elemental silicon in No. 227, interstitial Ag at the perfect 60° dislocation, Burgers vector 1/2⟨110⟩, line along ⟨110⟩, glide plane (111), core structure: glide set, with a 5/7 ring and its core atoms paired along the line, one defect per 15.4 Å of line by r2SCAN → d_NN(Ag) at the dislocation core, q = +1 2.63 Å, net atomic charge of Ag at the dislocation core from Löwdin population analysis, charge state +1 0.74 e, distance of the lowest-energy site from the dislocation core centre, charge state +1 0.6 Å, excess Voronoi volume of its most stable site in the clean dislocation core, for charge state +1 3.5 %
the gas-phase ligand exchange IrCl(CO)3 + SiH3N(CH3)2 → Ir(N(CH3)2)(CO)3 + SiH3Cl by PW6B95-D3(BJ)//ωB97X-D3(BJ) (remark: not checked against measurements; the saddle lies below the separated products) → enthalpy of activation at 298 K (singlet pathway, from separated reactants) 39.0 kJ mol⁻¹
OH-terminated m-ZrO2(-111) (4.5 bridging OH nm⁻²), surface Zr atom (bonded to 6 O, and to N of the adsorbate; 1.3 Å below the adsorbate-free surface's top heavy atom) beside intact adsorbed benzotriazole, surface coverage 0.75 nm⁻² by r²SCAN on r²SCAN+rVV10 geometries (remark: at best metastable, as a reacted form is lower; a bond of the surface opens) → ground-state Bader charge of Zr 2.67 e, Bader charge of Zr with the core hole (hole charge included) 2.71 e
monoclinic hafnium dioxide in No. 14, titanium–nitrogen complex (Ti_Hf–N_i), charge 0, spin 1/2, about C1 symmetry, nucleus: N with 1 O at 1.32 Å, 1 Ti at 2.04 Å and 2 Hf at 2.24 to 2.45 Å, part of the defect and with the most spin by HSE06 (remark: this charge is never the stable one) → a_iso(¹⁴N) 17.6 MHz, axial part b of the ¹⁴N hyperfine interaction (A∥ = a_iso + 2b) 29.0 MHz, ¹⁴N nuclear quadrupole coupling constant -4.24 MHz, asymmetry parameter of the electric-field-gradient (EFG) tensor 0.87, spin density integrated over the atom's Voronoi cell 0.559 electrons, s-projected spin magnetization within the atom's PAW sphere 0.013 electrons
amorphous LaAlO3, reaction Al-O + HF → Al-F + H-O of one molecule with one Al-O bond, at one 1.79 Å bond picked as typical, with the attacked Al bonded to 4 O, and the leaving O to 2 Al and 1 La at angles of 93° and 126° to the bond by rev-vdW-DF2 on r²SCAN+rVV10 geometries (remark: the same calculation in r2SCAN+rVV10 missed its lab check on reaction energies; a learned potential made the glass; other bonds change too; the search is unsure in glasses with a metal; the molecule falls apart with no barrier; the attacked bond doesn't fully break; includes a lasting rearrangement of the glass) → ΔE_rxn (vs. free molecule + empty glass, negative = favourable) -0.68 eV
gas-phase addition Ta((CH3)3CN)(N(CH3)2)3 + BCl3 → Ta(BCl2NC(CH3)3)(N(CH3)2)3Cl by ωB97X-D3(BJ) (remark: a species has a lower, rearranged form) → Δ_rS(298 K, 1 bar) -204.3 J/(mol K), zero-point energy difference (products minus reactants) 14.9 kJ mol⁻¹
4H-carborundum, magnesium–vacancy complex (MgSi–VSi), Si_k–Si_k site pair, M(q = +1) = 1 μ_B, M(q = 0) = 0 μ_B by HSE06 (remark: the spin is unsure; may be a broken-symmetry spin state; the same atoms are lower as another defect) → mass-weighted atomic displacement between the relaxed +1 and 0 charge states 0.92 amu^½ Å, largest single-atom relaxation between charge states +1 and 0 0.12 Å
fragmentation of an isolated ZrF4(AsH3) molecule into ZrF4⁻ and AsH3 upon electron attachment by CCSD(T)//ωB97X-D3(BJ) (remark: not checked against measurements) → minimum energy thermochemically required for the reaction at 0 K -0.26 eV
reaction NiCp2* → Ni(Cp)* + (Cp)* on Ni(111) by harmonic transition-state theory on optB88-vdW//rev-vdW-DF2 (remark: the same calculation in rev-vdW-DF2 missed its lab check on barriers; the path may rise further; only an estimate, as no saddle converged) → log10 of the forward rate constant in s⁻¹ at 200 °C 6.5, log10 of the forward rate constant in s⁻¹ at 300 °C 7.4, log10 of the forward rate constant in s⁻¹ at 400 °C 8.0, log10(k_rev/s⁻¹) at 300 °C, per site at unit coverages -8.2, common logarithm of the reaction probability per molecule striking the surface from the gas at 300 °C 0.0
surface reaction MoO2Br2* + SiI3* → MoO2Br* + SiBrI3* on the mixed Mo/Si-terminated (110) surface of tetragonal MoSi2 by rev-vdW-DF2 (remark: this method missed its lab check; a much lower path may exist) → reaction barrier referenced to the separately adsorbed reactants 1.30 eV
non-crystalline In–Ga–Zn oxide with [In]:[Ga]:[Zn] = 3:1:1, In atom (bonded to 5 O; 3.18 Å from the defect) at an O vacancy with one H 3.9 Å away (charge +1; as H on metal; the missing O was bonded to 1 In and 3 Zn; the metals nearest to the vacant site are Zn at 2.0 Å, Zn at 2.1 Å, Zn at 2.4 Å, In at 2.5 Å and In at 3.0 Å) by HSE06 on r²SCAN geometries (remark: such values missed their lab check, which had only other elements; a learned potential made the glass) → ¹¹⁵In C_Q 274 MHz
gaseous PhPO3H2, name: phenylphosphonic acid by binary-encounter-Bethe (BEB) theory on Hartree-Fock orbitals with an ωB97M-V threshold (remark: this method missed its lab check) → maximum of the total ionization cross section σ_ion(E) for electron collisions 18.7 Å²
In-adatom-stabilized clean InN(0001)-(2×2) surface, neutral Be atom on In's site, surface cell area 1.30 nm² by HSE06-D3(BJ)//r²SCAN+rVV10 (remark: r2SCAN+rVV10 missed its lab check; includes a rearrangement of the surface; the polar slab has an unscreened field; the reference's carrier lies at the surface, so it depends on that one's depth) → segregation energy from layer 5 to the adatom position, negative if favorable 0.89 eV
C-type yttrium(III) oxide, tin replacing yttrium (SnY), charge 0, spin 1/2, on the Y site with 6 O at a mean 2.28 Å, about S6 symmetry, nucleus: Sn with 6 O at 2.27 to 2.28 Å, part of the defect and with the most spin by HSE06 (remark: this charge is never the stable one) → spin density integrated over the atom's Voronoi cell 0.347 electrons, s-projected spin magnetization within the atom's PAW sphere 0.487 electrons, site-projected net spin of p character (PAW sphere) -0.005 electrons
bare, unpassivated (1-102) surface of the α polymorph of Al2O3, surface Al atom (bonded to 5 O, and to S of the adsorbate; 0.2 Å below the adsorbate-free surface's top heavy atom) beside intact adsorbed EtSH, surface coverage 0.82 nm⁻² by r²SCAN ΔSCF on r²SCAN+rVV10 geometries (remark: its lab check passed, but had no case like this; its calibration, in a metal, may not carry over; at best metastable, as a reacted form is lower) → binding energy E_b of the aluminum 2p3/2 level with respect to the vacuum level of the surface without adsorbates (calibrated to one measured line) 79.15 eV
C-type lanthanum(III) oxide, copper interstitial defect (Cu_i) by r2SCAN (remark: this charge state isn't settled) → copper Bader net charge at a total defect charge of -2 -0.70 e
β-gallia, beryllium replacing gallium (BeGa), charge 0, spin 1/2, on the Ga site with 4 O at a mean 1.84 Å, about Cs symmetry, nucleus: O with 1 Be at 1.98 Å and 2 Ga at 2.09 Å, with the most spin by HSE06 → principal component of A(¹⁷O) with the smallest absolute value 81.5 MHz, ¹⁷O A-tensor eigenvalue of intermediate magnitude 82.5 MHz, ¹⁷O HFC principal value A_ii (greatest in magnitude) -319 MHz, A_iso^core(¹⁷O) 115 MHz
free monolayer of h-BN, one impact of a neutral 5 eV H atom, incident along the normal, on a line that passes 0.71 Å from B at the top and 0.73 Å from N at the top, slab at 0 K, depths below the host's highest atom, negative above it by r²SCAN molecular dynamics (remark: one trajectory, not a mean) → depth of the incident particle at 14.2 fs -1.62 Å, depth of the incident particle at 16.7 fs -2.24 Å, depth of the incident particle at 19.1 fs -2.86 Å
adsorbed Al monomer at a type-B step (triangular microfacet) on Ag(111) by transition-state theory on RPBE with r²SCAN+rVV10's prefactor (remark: the same calculation in r2SCAN+rVV10 missed its lab check on barriers; the adatom is metastable, as it's lower once it enters or rearranges the surface) → hopping rate per path for step descent at 25 °C 7.1e+06 s⁻¹, hopping rate per path for step descent at 100 °C 9.7e+07 s⁻¹, hopping rate per path for step descent at 250 °C 1.9e+09 s⁻¹, hopping rate per path for step descent at 400 °C 1e+10 s⁻¹
ZrSiO4 in I41/amd, F on O's site next to interstitial H, charge 0, C1 symmetry, local vibrational mode: the highest of 4, mainly a stretch of Si-H by PBEsol at r²SCAN's lattice → harmonic frequency 2203 cm⁻¹
β-Si3N4 in P63/m, B on Si's site next to Si on N's site, on the N site with 3 Si neighbours at a mean 1.73 Å, net spin 1 μB at charge +1 and 0 μB at charge 0 by HSE06 (remark: the same atoms are lower as another defect; such energies were too low in their lab check) → vertical emission energy for radiative electron capture at charge state +1 3.03 eV, vertical photoionisation energy for electron release from charge state 0 5.02 eV, vertical optical emission energy, defect to valence band, charge 0 before capture 0.75 eV, vertical absorption energy for exciting a valence band electron to the defect at charge +1 2.74 eV
α-cristobalite SiO2(101) at a hydroxyl coverage of 4.9 nm⁻² (one OH per silanol Si), reaction O-GaEt2* + H2O2 → O-GaEt(OEt)* + H2O (oxidant's insertion; following O-H* + GaEt3 → O-GaEt2* + C2H6; the grafted Ga is bonded to one O and one OH of the surface), 1.63 nm² surface cell by r²SCAN+rVV10 → ΔZPE of adsorption prior to reaction 0.06 eV, ΔZPE (separated reactants → separated products) -0.01 eV
step Ru(acac)3* → Ru(CH3C(O)CHC(CH2)O)(acac)2* + H* on the (10-15) face of ruthenium precovered by 5.9 Al atoms per nm², 1.69 nm² cell, acac: acetylacetonate by rev-vdW-DF2 (remark: this method missed its lab check on clean surfaces' barriers) → transition-state energy relative to the gas-phase reactant -2.80 eV
Mn at the coincidence-site interface formed by Ru(0001) and WC-structure TaN(0001) with N termination, 1 solute per 1.01 nm², 16:13 surface unit cell match, twist angle 13.9°, TaN strain 2.2% and 2.2% by r2SCAN (remark: not checked against measurements; an idealized interface, with no sites tried inside the TaN; the fracture surfaces are metastable) → ΔE_seg^s, bulk Ru substitutional site → TaN fracture surface (negative if segregation is favored) -1.47 eV
purple gold in No. 225, vacancy-mediated migration of copper, substitutional on the Al site, paired with V_Al by r2SCAN (remark: this method missed its lab check; an upper bound) → Q at fixed vacancy concentration 0.99 eV
SiO2/Si(001) stack, Si atom (bonded to 1 F at 1.58 Å and 3 O at 1.60 to 1.63 Å; bonded to the added F; 1.9 Å into the amorphous SiO2 from the interface) at a regular Si-Si bond with added 2 F (charge 0; 1.1 Å into the amorphous SiO2 from the interface) in a stack by r²SCAN ΔSCF on HSE06 geometries (remark: atoms' shifts narrowly missed their lab check; one small model of the interface; atoms move off their sites; the frozen core made Si's shifts 12% too large in test molecules) → E_B(Si 2p, with defect) − E_B(Si 2p, same atom without defect) 1.38 eV
clean TiN(100) surface, Zr atom (in C9H17N2Zr; bonded to 2 N and 5 C, and to N of the surface) of the adsorbed product of the step ZrCp(NMe2)3 → Zr(C5H5)(NMe2)2* + NMe2*, surface coverage 0.86 nm⁻² by RPBE ΔSCF on r²SCAN+rVV10 geometries (remark: not checked against measurements; the program warned about the relaxation's electronic state; the product may have lower forms; less sure for a transition metal in a compound) → core-level Zr 3d5/2 binding-energy shift (relative to Zr bonded to 3 N and 5 C in gaseous ZrCp(NMe2)3, after adding the adsorbate-free surface's work function) -2.69 eV
Ge4SeS3 in P-1, Bi on Se's site, an ordered alloy by r²SCAN+rVV10 with HSE06 band edges (remark: this method missed its lab check on levels) → ZPL (e⁻ capture at q = 0) 1.06 eV, relaxation energy for electron capture in charge state 0 0.24 eV, avg. phonon energy (e⁻ capture at q = 0) 17 meV, Huang–Rhys factor S (lower bound, electron capture, q = 0) 14.3, configuration-coordinate crossing-point barrier for electron capture by the 0 charge state 0.68 eV, full width at half maximum of the emission band at 300 K for electron capture at charge 0 0.27 eV
bare Mo(110) surface, band of the wag of H bonded to Mo and Si (one mode per cell) at the reacting site after the step SiH3(NiPr2) → SiH3* + NiPr2*, 1.1 nm² supercell by r²SCAN+rVV10 (remark: not checked against measurements; the product may have lower forms) → out-of-plane IR intensity per cell 0.0 km/mol
non-crystalline In–Ga–Zn oxide with [In]:[Ga]:[Zn] = 1:3:2, Zn atom (bonded to 4 O and 1 H; to 4 O without the defect; 1.81 Å from the defect) at interstitial H (charge -1; as H on metal; nearest metals Ga at 1.8 Å, Zn at 1.8 Å, Zn at 2.8 Å, In at 2.9 Å and Ga at 3.1 Å) by r2SCAN (remark: such values missed their lab check; a learned potential made the glass; usually not the lowest form at this charge) → QCC C_Q for Zn-67 -9.1 MHz, EFG tensor asymmetry 0.10
interstitial oxygen near the interface between amorphous SiO2 and amorphous InGaZnO4 in model 2, 1.1 Å deep in the a-SiO2 layer measured from interface 2, with bonds to 1 In and 1 O when charged +1, and to 3 In when charged -2 by HISS (remark: one site in one model; shallow levels aren't counted; includes a wider rearrangement of the stack; the defect moves or rebonds away from this site; its depth differs with its charge) → energetically favored charge state with the Fermi level at the top of the valence band of amorphous InGaZnO4 1 e, equilibrium defect charge in the n-type limit, E_F = E_C of amorphous InGaZnO4 -2 e
isolated Mg adatom on fully H-terminated diamond(111), one H per top C atom by transition-state theory on r²SCAN+rVV10 (remark: this method missed its lab check on barriers; a barrier under about 0.01 eV isn't resolved; the prefactor is assumed, and may be tenfold off; only a scale, as the barrier is under 3 kT) → hopping rate per path in the easiest direction at 25 °C 6.2e+12 s⁻¹, hopping rate per path in the easiest direction at 100 °C 7.8e+12 s⁻¹, hopping rate per path in the easiest direction at 250 °C 1.1e+13 s⁻¹, hopping rate per path in the easiest direction at 400 °C 1.4e+13 s⁻¹